Formula; System; Method; Ta–Si separation [Å]; min. Ta-Cl distance (centre to ligand) [Å]; Longest Ta–Cl distance from the central atom to a ligand [Å]; Minimum bond angle θ(Cl–Ta–Cl) [°]; Maximum Cl-Ta-Cl angle [°]; Cl-Ta-Si bond angle (min.) [°]
gaseous Ta(SiMe3)Cl4; name: tetrachloro(trimethylsilyl)tantalum; ωB97X-D3(BJ); 2.629; 2.279; 2.300; 93; 164; 80